HSE06-D3(BJ)//r²SCAN+rVV10 predicts that the reaction Si2H6(g) → Si2H5* + H* (dissociative adsorption; Si2H5 goes to the Ge atom and H to the B atom) at the two atoms of one dimer (bare Ge and bare B) on clean Ge(001)-(2×1) surface (slab model with a 2.56 nm² lateral cell) (remark: r2SCAN+rVV10 missed its lab check on barriers; a barrierless path may exist; one fragment hasn't reached its own site) has an activation barrier (from the adsorbed state) of 0.21 eV, a transition-state energy (relative to the separated reactants) of -0.53 eV and an overall barrier (largest rise from any state to a later one) of 0.21 eV.

r²SCAN ΔSCF on r²SCAN+rVV10 geometries predicts that a Si atom (in ClH2Si; bonded to 2 H and Cl, and to Si of the surface) of reacted SiH2Cl2 (split into ClH2Si (on Si) and Cl (on Si)) on unpassivated Si(111) surface in the 2×2 adatom–rest-atom structure (adsorbed at an areal density of 0.65/nm²) (remark: not checked against measurements; the real surface's full reconstruction is left out; other products may be lower) has a core-level Si 2p3/2 binding-energy shift (relative to Si bonded to 2 H and 2 Cl in gaseous SiH2Cl2) of -3.06 eV, an initial-state part of the Si 2p3/2 shift (relative to Si bonded to 2 H and 2 Cl in gaseous SiH2Cl2) of -0.76 eV and a final-state (screening) part of the Si 2p3/2 shift (relative to Si bonded to 2 H and 2 Cl in gaseous SiH2Cl2) of -2.30 eV.

PBEsol on HSE06 geometries predicts that a substitutional O impurity at the N site adjacent to a substitutional O impurity at the N site in h-boron nitride (P63/mmc) (at the experimental lattice constants, +1 charge state, spin-1/2, near-Cs symmetry) has a net spin on all the B atoms of 0.79 electrons, a net spin on all the N atoms of 0.11 electrons and a net spin on all the O atoms of 0.10 electrons.

r2SCAN gives a substitutional Zr impurity at the Al site adjacent to a substitutional Hf impurity at the Al site in α-aluminum(III) oxide (charge -2, atom: O with 2 Al at 1.73 to 1.78 Å, 1 Hf at 2.11 Å and 1 Zr at 2.13 Å, 2.1 Å from the defect) a Bader charge of O (ground state) of -1.56 e and a change in the Bader charge of O (from the perfect crystal) of 0.11 e.